Compound & Symmetry & Functional & Result \\
\hline
AsIn4Te3 & I4/mmm & r²SCAN+rVV10 & shear modulus 25 GPa; E 65 GPa \\
Sc2TeS2 & Fddd & HSE06 & theoretical energy band gap 0.68 eV \\
Mg2GaSbN4 & Pc & HSE06 & net magnetic moment μ 0.00 μ_B/atom \\
Ca15CoCu16O32 & C2/m & r²SCAN+U & maximum local magnetic moment 2.70 μB; spontaneous magnetization 0.05 T; energy advantage of parallel spin alignment over the best alternative arrangement -39 meV per magnetic atom \\